1. gaseous ZrCl2(OMe)2⁺, doublet, cation of: dichlorodimethoxozirconium: ωB97X-D3(BJ) oxygen–zirconium–oxygen angle 104 degrees